First-principles data

[MoO(HO2)(O2)2(H2O)]⁻ in aqueous solution (roughly pentagonal bipyramidal, singlet, ligand bound by 5 O, protonated at O; ligand, in any protonation state: peroxide) was studied in ωB97M-V/SMD//B3LYP-D4 with no outer waters, where its lowest Wiberg bond order from Mo to the ligand's O equals 0.59, its highest Wiberg bond order from Mo to the ligand's O equals 0.70, its Wiberg bond order from Mo to oxo equals 1.80 and its Wiberg bond order from Mo to water equals 0.12.
the MoO2(O2)2²⁻ ion in water solution (roughly pentagonal pyramidal, singlet, ligand bound by 4 O; ligand, in any protonation state: peroxide) was studied in ωB97M-V/SMD//B3LYP-D4 with no outer waters, where its lowest Wiberg bond order from Mo to the ligand's O equals 0.48, its highest Wiberg bond order from Mo to the ligand's O equals 0.67 and its Wiberg bond order from Mo to oxo equals 1.48.
Within ωB97M-V/SMD//B3LYP-D4 with no outer waters, [MoO(O2)2(OH)]⁻ in aqueous solution (roughly pentagonal pyramidal, singlet, ligand bound by 4 O; ligand, in any protonation state: peroxide) is found to have a lowest Wiberg bond order from Mo to the ligand's O of 0.68, a highest Wiberg bond order from Mo to the ligand's O of 0.70, a Wiberg bond order from Mo to oxo of 1.80 and a Wiberg bond order from Mo to hydroxide of 0.66.
Within ωB97M-V/SMD//B3LYP-D4 with no outer waters, [MoO2(O2)(OH)]⁻ in aqueous solution (roughly trigonal bipyramidal, singlet, ligand bound by 2 O; ligand, in any protonation state: peroxide) is found to have a lowest Wiberg bond order from Mo to the ligand's O of 0.58, a highest Wiberg bond order from Mo to the ligand's O of 0.71, a lowest Wiberg bond order from Mo to oxo of 1.58, a highest Wiberg bond order from Mo to oxo of 1.59 and a Wiberg bond order from Mo to hydroxide of 0.73.